crystal & space group & method & remark & ΔH_mix relative to Cu2CdSnTe4 (I-42m) and Cu2HgSnTe4 (I-42m) [meV per atom] \\
\hline
Cu4CdHgSn2Te8 & Amm2 & LDA & doubtful: it includes the strain energy of another functional's geometry & -0.064 \\